r2SCAN meta-GGA predicts that AgSbF4 in P4/mmm has a mass density of 5.787 g/cm^3, a mean nearest-neighbor separation of 2.362 Å, a unit-cell edge length a of 3.875 Å, a c lattice constant of 5.839 Å and a mean distance d_avg of the 8 nearest atoms from the Sb site of 2.329 Å.
r2SCAN meta-GGA gives SrAlInSnO6 in R3 a mass density of 5.111 g/cm^3, a mean nearest-neighbor separation of 2.035 Å, a unit-cell edge length a of 5.312 Å, a c lattice constant of 17.71 Å, an average distance between In and its 6 nearest neighbours of 2.186 Å and an average distance between Al and its 6 nearest neighbours of 1.956 Å.
r2SCAN meta-GGA gives AgMg2GaO4 in I-42m a mass density of 4.771 g/cm^3, a mean nearest-neighbor separation of 1.944 Å, a unit-cell edge length a of 4.832 Å, a c lattice constant of 8.651 Å and a mean distance d_avg of the 4 nearest atoms from the Mg site of 1.992 Å.
GGA-PBEsol predicts that Pb3Zn2SeSTe3 in Cm has a mass density of 6.808 g/cm^3, a mean nearest-neighbor separation of 2.656 Å, a unit-cell edge length a of 16.52 Å, a cell parameter along the b axis of 4.152 Å, a c lattice constant of 10.92 Å and a β angle of the conventional unit cell of 125.7 deg.
r2SCAN meta-GGA predicts that HfZrCO in P4/mmm has a mass density of 10.11 g/cm^3, a mean nearest-neighbor separation of 2.289 Å, a unit-cell edge length a of 3.268 Å, a c lattice constant of 4.578 Å and a mean distance d_avg of the 6 nearest atoms from the O site of 2.303 Å.
r2SCAN meta-GGA gives NbRh in P21/m a mass density of 10.28 g/cm^3, a mean nearest-neighbor separation of 2.617 Å, a unit-cell edge length a of 2.822 Å, a cell parameter along the b axis of 4.602 Å, a c lattice constant of 4.902 Å and a β angle of the conventional unit cell of 96.30 deg.
r2SCAN meta-GGA gives MoRu3 in P63/mmc a mass density of 11.86 g/cm^3, a mean nearest-neighbor separation of 2.676 Å, a unit-cell edge length a of 5.462 Å, a c lattice constant of 4.325 Å and a mean distance d_avg of the 12 nearest atoms from the Mo site of 2.704 Å.
r2SCAN meta-GGA predicts that Ge3SnTe4 in R-3m has a mass density of 6.288 g/cm^3, a mean nearest-neighbor separation of 3.018 Å, a unit-cell edge length a of 4.287 Å, a c lattice constant of 42.16 Å and a mean distance d_avg of the 6 nearest atoms from the Ge site of 3.000 Å.
r2SCAN meta-GGA gives ZnRh2In in Fm-3m a mass density of 10.76 g/cm^3, a mean nearest-neighbor separation of 2.685 Å, a unit-cell edge length a of 6.201 Å and a mean distance d_avg of the 8 nearest atoms from the Zn site of 2.685 Å.
HSE06 hybrid DFT gives Rb3AgBr2 in I4/mmm a mass density of 3.213 g/cm^3, a mean nearest-neighbor separation of 3.494 Å, a unit-cell edge length a of 5.032 Å, a c lattice constant of 21.39 Å and a mean distance d_avg of the 6 nearest atoms from the Rb site of 3.561 Å.
r2SCAN meta-GGA gives ZrNbB4 in Immm a mass density of 6.469 g/cm^3, a mean nearest-neighbor separation of 2.030 Å, a unit-cell edge length a of 3.137 Å, a cell parameter along the b axis of 5.418 Å, a c lattice constant of 6.869 Å and a mean distance d_avg of the 12 nearest atoms from the Nb site of 2.493 Å.
rVV10 gives RePtMo2S8 in P-6m2 a mass density of 6.062 g/cm^3, a mean nearest-neighbor separation of 2.445 Å, a unit-cell edge length a of 3.283 Å, a c lattice constant of 24.34 Å and a mean distance d_avg of the 6 nearest atoms from the Re site of 2.419 Å.
HSE06 hybrid DFT predicts that CsRb2Na3Bi2 in R-3m has a mass density of 3.592 g/cm^3, a mean nearest-neighbor separation of 3.405 Å, a unit-cell edge length a of 6.879 Å, a c lattice constant of 26.76 Å and a mean distance d_avg of the 3 nearest atoms from the Bi site of 3.091 Å.
r2SCAN meta-GGA gives HfCuGe in P-6m2 a mass density of 11.00 g/cm^3, a mean nearest-neighbor separation of 2.531 Å, a unit-cell edge length a of 4.086 Å, a c lattice constant of 3.286 Å and a mean distance d_avg of the 3 nearest atoms from the Ge site of 2.359 Å.
r2SCAN meta-GGA predicts that Mg4GeSiO8 in P3m1 has a mass density of 3.611 g/cm^3, a mean nearest-neighbor separation of 1.802 Å, a unit-cell edge length a of 5.968 Å, a c lattice constant of 4.858 Å and a mean distance d_avg of the 4 nearest atoms from the Ge site of 1.765 Å.
r2SCAN meta-GGA predicts that AgAl7 in Cmmm has a mass density of 3.803 g/cm^3, a mean nearest-neighbor separation of 2.796 Å, a unit-cell edge length a of 5.617 Å, a cell parameter along the b axis of 8.194 Å, a c lattice constant of 5.630 Å and a mean distance d_avg of the 12 nearest atoms from the Ag site of 2.845 Å.